First-principles data

compound	space group	functional	remark	energy of formation [eV per atom]
Pd2TeSe3	P21	PBE	doubtful: it includes the strain energy of another functional's geometry	-0.2